First-principles data

crystal & case & method & remark & C_Q(¹¹⁵In) [MHz] \\
\hline
a-InGaZnO$_{4}$ (low density, 5.53 g/cc) & In atom (bonded to 5 O; 3.20 Å from the defect) at interstitial H (charge -1; as H on metal; nearest metals Ga at 1.6 Å, Zn at 2.0 Å, Ga at 2.6 Å, Zn at 3.1 Å and In at 3.2 Å) & HSE06 on r²SCAN geometries & such values missed their lab check, which had only other elements; a learned potential made the glass; usually not the lowest form at this charge & -226 \\